DFT results

Ti at the Σ19 (116)[1-10] symmetric tilt grain boundary in bcc Mo, substituting for Mo 2.7 Å from the boundary plane, one solute atom per 0.61 nm²; r²SCAN (remark: this method missed its lab check); segregation energy from a substitutional site in bulk Mo (negative if bound) 0.14 eV